compound; space group; functional; energy of formation [eV per atom]
LiGaSi2O6; No. 9; r²SCAN; -2.65